LDA gives FeB-type HfSi an average DOS within approximately ±0.4 eV of the Fermi level of 0.268 states/eV per atom.